uncovered Ru(0001) surface, reaction NMe2* → NMe* + CH3* (ligand's decomposition on a metal; following HNMe2 → NMe2* + H), periodic surface cell, 1.01 nm²; r2SCAN+rVV10 (remark: not checked against measurements); net energy change on reaction, ΔE -1.01 eV; reaction energy to the product, at the best site found -1.09 eV
CH₃CH₂CH₂(a) → CH₃CHCH₂(a) + H(a) on the Mo(110) facet; RPBE//rev-vdW-DF2 (remark: not checked against measurements); reaction energy for separately adsorbed reactants and products -0.36 eV